DFT results

r²SCAN+rVV10 run on antipolar orthorhombic (Pbca) HfO2 with La on 6.25% of the cation sites and compensating vacancies on 1.56% of the O sites, with the dopants filling adjacent cation planes in turn, normal to the polar phase's c axis, stress-free, Hf30La2O63 cell (remark: not checked against measurements) finished: ΔE vs. Pca2_1 = -16.7 meV per formula unit
DFT (PBEsol) run on monoclinic (P21/c) ZrO2 with Dy on 12.5% of the cation sites and compensating vacancies on 3.12% of the O sites, stress-free, one quasi-random Zr28Dy4O62 cell (remark: not checked against measurements; a more distorted form of the stress-free polar phase is lower) finished: ΔE vs. Pca2_1 = -41.5 meV per formula unit
r2SCAN meta-GGA run on Lu/Ta co-doped tetragonal HfO2 (P42/nmc) with 12.5% Lu and 12.5% Ta on the cation sites, fully relaxed, single Hf24Lu4Ta4O64 SQS (remark: the same calculation in r2SCAN+rVV10 missed its lab check) finished: ΔE vs. Pca2_1 = 38.1 meV per formula unit
r²SCAN+rVV10 run on cation-anion co-doped m-Hf0.5Zr0.5O2 (P21/c), Gd on 3.12% of cation sites, F on 1.56% of anion sites, fully relaxed, single Zr16Hf15GdO63F SQS (remark: not checked against measurements) finished: ΔE vs. Pca2_1 = -34.7 meV per formula unit
r²SCAN+rVV10 run on monoclinic (P21/c) Hf0.5Zr0.5O2 with Gd on 6.25% of the cation sites, Ti on 3.12% of the cation sites and compensating vacancies on 1.56% of the O sites, stress-free, one quasi-random Zr15Hf14Gd2TiO63 cell (remark: not checked against measurements) finished: ΔE vs. Pca2_1 = -31.4 meV per formula unit
DFT (PBEsol) run on monoclinic (P21/c) ZrO2 with Al on 3.12% and Ga on 3.12% of cation sites and compensating vacancies on 1.56% of O sites, fully relaxed, single Zr30AlGaO63 SQS (remark: not checked against measurements) finished: ΔE vs. Pca2_1 = -49.2 meV per formula unit
HSE06 on r²SCAN+rVV10 geometries run on monoclinic (P21/c) ZrO2 with Al on 6.25% and Ce on 3.12% of cation sites and compensating vacancies on 1.56% of O sites, fully relaxed, single Zr29Al2CeO63 SQS (remark: not checked against measurements) finished: ΔE vs. Pca2_1 = -52.9 meV per formula unit
r2SCAN meta-GGA run on antipolar orthorhombic (Pbca) HfO2 with La on 12.5% of the cation sites, Ti on 6.25% of the cation sites and compensating vacancies on 3.12% of the O sites, stress-free, one quasi-random Hf26La4Ti2O62 cell (remark: not checked against measurements; the polar phase is strongly distorted) finished: ΔE vs. Pca2_1 = -6.6 meV per formula unit
DFT (PBEsol) run on antipolar orthorhombic Pbca Hf0.5Zr0.5O2 with cation fractions of 12.5% gallium and 12.5% tantalum, fully relaxed, single Hf12Zr12Ga4Ta4O64 SQS (remark: not checked against measurements) finished: ΔE vs. Pca2_1 = 12.6 meV per formula unit
DFT (PBEsol) run on monoclinic (P21/c) Hf0.5Zr0.5O2 with Y on 3.12% of the cation sites, Sc on 3.12% of the cation sites and compensating vacancies on 1.56% of the O sites, stress-free, one quasi-random Hf15Zr15YScO63 cell (remark: not checked against measurements) finished: ΔE vs. Pca2_1 = -50.3 meV per formula unit
r²SCAN+rVV10 run on monoclinic P21/c HfO2 with 6.25% cation-site Gd doping and 1.56% of O sites vacant for charge compensation, fully relaxed, single Hf30Gd2O63 SQS (remark: not checked against measurements) finished: ΔE vs. Pca2_1 = -29.7 meV per formula unit
DFT (PBEsol) run on antipolar orthorhombic (Pbca) Hf0.5Zr0.5O2 with Sc on 12.5% of the cation sites and Ta on 12.5% of the cation sites, stress-free, one quasi-random Hf12Zr12Sc4Ta4O64 cell (remark: not checked against measurements) finished: ΔE vs. Pca2_1 = -14.3 meV per formula unit
r2SCAN meta-GGA run on antipolar Pbca phase of ZrO2 with 3.12% Te substitution on the cation sublattice, fully relaxed, single Zr31TeO64 SQS (remark: not checked against measurements) finished: ΔE vs. Pca2_1 = -5.7 meV per formula unit
DFT (PBEsol) run on antipolar orthorhombic (Pbca) Hf0.5Zr0.5O2 with Ga on 6.25% of the cation sites and compensating vacancies on 1.56% of the O sites, stress-free, one quasi-random Hf15Zr15Ga2O63 cell (remark: not checked against measurements) finished: ΔE vs. Pca2_1 = -1.9 meV per formula unit
HSE06 on r²SCAN+rVV10 geometries run on P21/c monoclinic phase of ZrO2 with Al dopants on 3.12% of cation sites and Ta co-dopants on 3.12%, fully relaxed, single Zr30AlTaO64 SQS (remark: not checked against measurements) finished: ΔE vs. Pca2_1 = -64.0 meV per formula unit
HSE06 on r²SCAN+rVV10 geometries run on Pbcn-phase HfO2 with Ti substituting 3.12% of the cations, fully relaxed, single Hf31TiO64 SQS (remark: not checked against measurements) finished: ΔE vs. Pca2_1 = -14.5 meV per formula unit
HSE06 on r²SCAN+rVV10 geometries run on monoclinic P21/c Hf0.5Zr0.5O2 with 3.12% cation-site Pb doping and 1.56% of O sites vacant for charge compensation, fully relaxed, single Zr16Hf15PbO63 SQS (remark: not checked against measurements) finished: ΔE vs. Pca2_1 = -47.8 meV per formula unit
r2SCAN meta-GGA run on monoclinic P21/c ZrO2 with 9.38% cation-site Co doping and 4.69% of O sites vacant for charge compensation, fully relaxed, single Zr29Co3O61 SQS (remark: not checked against measurements) finished: ΔE vs. Pca2_1 = -48.9 meV per formula unit
DFT (PBEsol) run on Sm-doped antipolar orthorhombic Pbca HfO2 with 6.25% Sm on the cation sites and 1.56% charge-compensating O vacancies on the O sites, fully relaxed, single Hf30Sm2O63 SQS (remark: not checked against measurements) finished: ΔE vs. Pca2_1 = -10.9 meV per formula unit
r²SCAN+rVV10 run on tetragonal (P42/nmc) Hf0.5Zr0.5O2 with Ga on 3.12% of the cation sites and F on 1.56% of the anion sites, stress-free, one quasi-random Zr16Hf15GaO63F cell (remark: this method missed its lab check) finished: ΔE vs. Pca2_1 = 38.9 meV per formula unit
r²SCAN+rVV10 run on antipolar orthorhombic Pbca Hf0.25Zr0.75O2 with an uncompensated oxygen-vacancy concentration of 6.25% of O sites, fully relaxed, single Zr24Hf8O60 SQS (remark: not checked against measurements) finished: ΔE vs. Pca2_1 = -17.3 meV per formula unit
HSE06 on r²SCAN+rVV10 geometries run on Gd/Nb co-doped orthorhombic Pbcn HfO2 with 3.12% Gd and 3.12% Nb on the cation sites, fully relaxed, single Hf30GdNbO64 SQS (remark: not checked against measurements) finished: ΔE vs. Pca2_1 = -6.2 meV per formula unit
r2SCAN meta-GGA run on monoclinic (P21/c) HfO2 with Co on 9.38% of the cation sites and compensating vacancies on 4.69% of the O sites, stress-free, one quasi-random Hf29Co3O61 cell (remark: not checked against measurements) finished: ΔE vs. Pca2_1 = -53.4 meV per formula unit
HSE06 on r²SCAN+rVV10 geometries run on tetragonal (P42/nmc) Hf0.5Zr0.5O2 with Al on 12.5% of the cation sites and Ta on 12.5% of the cation sites, stress-free, one quasi-random Hf12Zr12Al4Ta4O64 cell (remark: the same calculation in r2SCAN+rVV10 missed its lab check; the tetragonal cell is distorted, and is tetragonal only on average) finished: ΔE vs. Pca2_1 = -8.4 meV per formula unit